{"formula": "MoCo2", "sg": "P63/mmc", "xc": "MACE-MPA-0 (machine-learned potential)", "elastic constant C44 [GPa]": 85.28, "Poisson's ratio (Hill average)": 0.304, "longitudinal speed of sound in a polycrystal [km/s]": 5.874, "transverse speed of sound in a polycrystal [km/s]": 3.116, "elastic Debye temperature [K]": 451.4}